First-principles data

With vdW-DF3-opt1, we obtain for YScCu2Ga2 (P-3m1) an enthalpy of formation of -0.6 eV per atom.
With WC, we obtain for HfTi2V6Mn3 (Immm) (remark: doubtful: it includes the strain energy of another functional's geometry) an enthalpy of formation of -0.1 eV per atom.
With DFT-HSE06, we obtain for PbZn3SSe3 (Cm) an enthalpy of formation of -0.7 eV per atom.
Calculations on ZrNbAlC (P63mc, hexagonal) with DFT-r2SCAN yield an enthalpy of formation of -0.7 eV per atom.
With DFT-HSE06, we obtain for GaInNAs (Pmn21, orthorhombic) an enthalpy of formation of -0.2 eV per atom.
Calculations on PbZn4SeTe4 (I4/mmm, tetragonal) with DFT-HSE06 yield an enthalpy of formation of -0.3 eV per atom.
With WC, we obtain for BaSrSnS4 (Ama2, orthorhombic) (remark: doubtful: it includes the strain energy of another functional's geometry) an enthalpy of formation of -1.5 eV per atom.
With DFT-HSE06, we obtain for CaInVF6 (P312, trigonal) an enthalpy of formation of -3.2 eV per atom.
Calculations on LaYRhCu (Amm2, orthorhombic) with PET-OMat-S (machine-learned potential) yield an enthalpy of formation of -0.5 eV per atom.
With r2SCAN+SOC, we obtain for HfW3 (P4/mmm, tetragonal) an enthalpy of formation of 0.1 eV per atom.
Calculations on MgCd3Hg2Se6 (P3m1) with N12 yield an enthalpy of formation of -0.5 eV per atom.
With HSE06+D3(BJ), we obtain for Al4S4BrClI2 (P1) an enthalpy of formation of -1.3 eV per atom.
With PET-OMat-S (machine-learned potential), we obtain for SrNi2Sb2 (P-3m1) an enthalpy of formation of -0.4 eV per atom.
With vdW-DF2, we obtain for NaLa2TaS4O2 (P1, triclinic) an enthalpy of formation of -2.4 eV per atom.
With DFT (LDA), we obtain for ScPdAs (F-43m, cubic) an enthalpy of formation of -1.1 eV per atom.
Calculations on BaCaMg2In2 (P-3m1, trigonal) with PET-OMat-S (machine-learned potential) yield an enthalpy of formation of -0.3 eV per atom.
Calculations on MgPb3O4 (P-43m, cubic) with DFT-PBEsol yield an enthalpy of formation of -1.2 eV per atom.
With DFT-r2SCAN, we obtain for CdSn2Se3 (P-3m1, trigonal) an enthalpy of formation of -0.5 eV per atom.
Calculations on HgPbO3 (R3c, rhombohedral) with DFT (LDA) yield an enthalpy of formation of -1.1 eV per atom.
With DFT-r2SCAN, we obtain for TiCrSi3C5 (P3m1, trigonal) an enthalpy of formation of -0.1 eV per atom.
With SevenNet-0 (machine-learned potential), we obtain for MoNi3 (P63/mmc, hexagonal) an enthalpy of formation of -0.1 eV per atom.
With DFT (LDA), we obtain for ScLiS2 (P3m1, trigonal) (remark: doubtful: it includes the strain energy of another functional's geometry) an enthalpy of formation of -1.9 eV per atom.
Calculations on In5Al3P8 (R3m, rhombohedral) with AM05 (remark: doubtful: it includes the strain energy of another functional's geometry) yield an enthalpy of formation of -0.3 eV per atom.
With DFT-PBEsol, we obtain for Be2CdPbSe4 (I-4) an enthalpy of formation of -0.5 eV per atom.